Calculated properties

Calculations on LaMg₄Cu₂ (P4₂/mnm) with DFT-r2SCAN yield an average QTAIM atomic volume of La of 26.2 Å³, an average QTAIM atomic volume of Mg of 9.1 Å³ and an average QTAIM atomic volume of Cu of 42.4 Å³.
With r²SCAN+rVV10, we obtain for C10H8Cu2N8 (P21/c) an average electron effective mass of 2.80 mₑ.
Calculations on In₂Se₃ (Cc) with r²SCAN+rVV10 yield a stiffness matrix element C11 of 52.5 GPa, a stiffness matrix element C12 of 19.0 GPa, a stiffness matrix element C13 of 14.9 GPa, a stiffness matrix element C22 of 47.6 GPa, a stiffness matrix element C23 of 11.2 GPa and a stiffness matrix element C33 of 65.8 GPa.
With r²SCAN+U, we obtain for RbK₄Np₃O₁₂ (I4/mmm) an occupation n_4p per Rb atom of 5.9, an occupied Rb 4p band center relative to the valence band maximum of -8.53 eV, an occupation n_3p per K atom of 6.0, an occupied K 3p band center relative to the valence band maximum of -12.20 eV, an occupation n_6d per Np atom of 1.7 and an occupied Np 6d band center relative to the valence band maximum of -3.22 eV.
With r²SCAN+U, we obtain for Sr₂Y₂Cu₂O₇ (Ima2) an occupation n_4d per Y atom of 1.3, an occupied Y 4d band center relative to the valence band maximum of -3.05 eV, an occupation n_3d per Cu atom of 9.2, an occupied Cu 3d band center relative to the valence band maximum of -3.78 eV, an occupation n_2p per O atom of 5.1 and an occupied O 2p band center relative to the valence band maximum of -2.61 eV.
Calculations on Ag₄ZnSn (P4/mmm) with DFT-r2SCAN yield a ΔE_f of 0.04 eV atom⁻¹.
With DFT-r2SCAN, we obtain for FeNi₂CuN (P4/mmm) a partial DOS of Fe 3d states at E_F per eV and Fe atom of 0.51, a partial DOS of Ni 3d states at E_F per eV and Ni atom of 0.76, a partial DOS of Cu 3d states at E_F per eV and Cu atom of 0.13 and a partial DOS of N 2p states at E_F per eV and N atom of 0.16.
Calculations on Sr₂MnWO₆ (P2₁/c) with r²SCAN+U yield a K_0 of 139 GPa.